formula & system & theory & remark & result \\
\hline
single gas-phase pair of neutral Ni and Sn atoms & most stable electronic state found & scalar-relativistic r²SCAN & - & highest occupied orbital energy (0.7 Å apart) -5.84 eV; highest occupied orbital energy (0.8 Å apart) -5.31 eV; highest occupied orbital energy (0.9 Å apart) -5.60 eV; highest occupied orbital energy (1 Å apart) -5.31 eV; highest occupied orbital energy (1.1 Å apart) -5.36 eV; highest occupied orbital energy (1.2 Å apart) -4.79 eV \\
4H-SiC(0001), with one H on each top Si atom & reaction Si-H* + Hf(NMe2)4 → Si-NMe2* + HfH(NMe2)3 (Hf(NMe2)4 = tetrakis(dimethylamido)hafnium), 0.98 nm² cell, gas at 10 Pa & transition-state theory on optB88-vdW//r²SCAN+rVV10 & r2SCAN+rVV10 missed its lab check on sticking probabilities; on the hexagonally stacked one of this polytype's two terraces; with estimated vibrations & log10 of the net rate per site in s⁻¹, ignoring competing reactions (150 °C) -21.3; log10 of the net rate per site in s⁻¹, ignoring competing reactions (250 °C) -18.2; log10 of the net rate per site in s⁻¹, ignoring competing reactions (350 °C) -16.2; log10 of the net rate per site in s⁻¹, ignoring competing reactions (450 °C) -14.6 \\